We ran HSE06 on monoclinic GaInAl2N4 (C2/m) (ε_[001] = -0.75%, uniaxial) and found that its longest distance from Al to its first shell of neighbours is 2.132 Å and its mean transverse strain is 0.172 %.

When tetragonal Mn2IrNi3Ga2 (P-4m2) is calculated with PET-OMat-S (machine-learned potential), the formation energy is -0.33 eV/atom.

We ran HSE06 on tetragonal CoPt2Zn (P4mm) and found that its volume is 14.4 Å³/atom.

When Mn3Fe7Pt2Pd2 (P4mm) is calculated with r2SCAN (remark: not the ground state; doubtful: it includes the strain energy of another functional's geometry), the formation energy is -0.05 eV/atom.

When cubic HfOS (P213) (ε_[001] = +1.5%, uniaxial) is calculated with r2SCAN, the lowest optical phonon at the zone centre (negative if imaginary) is 105.3 cm⁻¹, the mean electronic relative permittivity is 6.520 and the long-wavelength refractive index (mean over directions) is 2.553.

When triclinic MgAgInSe2S (P1) (P1-type order, 50% pairs of dissimilar atoms) is calculated with r2SCAN, the volume is 26.2 Å³/atom.

We ran HSE06 on VCo2Pb (I4/mmm) (on the lattice of VCo2Ge) and found that its calculated band gap is 0.00 eV.

When Ta2RhPt (Cmmm) is calculated with TM, the density of states within about 0.2 eV of the Fermi level is 0.664 states/eV per atom and the mean Fermi velocity is 5.783 10⁵ m/s.

We ran BEEF-vdW on orthorhombic Ag13In3 (Amm2) (ε_[100] = +2%, uniaxial) and found that its calculated band gap is 0.00 eV.

We ran r2SCAN on rhombohedral RbBrCl2 (R-3m) (biaxially strained by -2% in the (0001) plane) and found that its volume is 29.5 Å³/atom.

When tetragonal Ta2VMo5 (I4/mmm) is calculated with WC (remark: doubtful: it includes the strain energy of another functional's geometry), the formation energy is -0.14 eV/atom.

We ran HSE06+D3 on cubic GeF4 (I-43m) and found that its calculated smallest direct gap is 8.460 eV and its median energy of the optical transitions is 16.11 eV.